First-principles data

| compound | space group | case | method | energy of cleavage [J/m2] |
|---|---|---|---|---|
| MnS2 | P-1, triclinic | 2D form, 1 layer | PBE+D3(BJ) | 0.45 |